DFT results

## Zr<sub>2</sub>InBi<sub>2</sub> intermetallic (space group P4/mbm, no. 127)
r2SCAN+rVV10 results
avg. Bader charge (Zr): 1.23 e
avg. Bader charge (In): -0.41 e
avg. Bader charge (Bi): -1.02 e

## CsRb<sub>4</sub>CuO<sub>2</sub>Se (space group P4/mmm, no. 123)
r2SCAN+rVV10 results
avg. Bader charge (Cs): 0.76 e
avg. Bader charge (Rb): 0.78 e
avg. Bader charge (Cu): 0.30 e
avg. Bader charge (O): -1.33 e
avg. Bader charge (Se): -1.50 e

## KZnP<sub>3</sub>O<sub>9</sub> (space group R3, no. 146)
r2SCAN shifted to the HSE06 gap results
direct-transition absorption onset at α = 1 × 10⁴ cm⁻¹: 7.72 eV
computed absorption threshold measured from the band-gap energy: 0.61 eV
direct-transition absorption onset at α = 10 × 10⁴ cm⁻¹: 8.84 eV
coefficient of direct absorption for 589 nm light: 0.00 per μm
photovoltaic efficiency limit of a 0.5 μm film from direct optical transitions: 0.0 %

## C<sub>7</sub>H<sub>6</sub>N<sub>2</sub>S<sub>3</sub> (space group P2<sub>1</sub>/c, no. 14)
r2SCAN+rVV10 shifted to the HSE06 gap results
n<sub>∞</sub>: 2.14
high-frequency dielectric constant: 4.57
real part of the complex refractive index at 589 nm: 2.46
zero-frequency electronic birefringence Δn(0): 0.877
birefringence Δn at 589 nm: 1.473
direct-transition absorption onset at α = 1 × 10⁴ cm⁻¹: 2.42 eV

## HfPd<sub>2</sub>Bi intermetallic (space group P4/mmm, no. 123)
r2SCAN results
R at λ = 450 nm: 48 %
R at λ = 550 nm: 50 %
R at λ = 633 nm: 57 %
R at λ = 650 nm: 57 %

## orthorhombic CsGdZnTeSe₂ (space group No. 63)
r2SCAN+rVV10 shifted to the HSE06 gap results
n<sub>∞</sub>: 2.33
high-frequency dielectric constant: 5.45
real part of the complex refractive index at 589 nm: 2.49
zero-frequency electronic birefringence Δn(0): 0.138
birefringence Δn at 589 nm: 0.197
Abbe value: 10

## Sc<sub>3</sub>Cu intermetallic (space group Immm, no. 71)
r2SCAN results
R at λ = 450 nm: 44 %
R at λ = 550 nm: 49 %
R at λ = 633 nm: 47 %
R at λ = 650 nm: 48 %

## Ba6TeSe2S3 (space group C2/m)
r2SCAN+rVV10 results
number of electrons in occupied 5p states per Ba atom: 6.0
occupied Ba 5p band center relative to the valence band maximum: -12.16 eV
number of electrons in occupied 5s states per Te atom: 1.8
occupied Te 5s band center relative to the valence band maximum: -9.04 eV
number of electrons in occupied 5p states per Te atom: 5.4
occupied Te 5p band center relative to the valence band maximum: -0.76 eV